KAu₃O₂ (space group P-3m1, trigonal) / PBE / elastic stiffness coefficient c44 0.28 GPa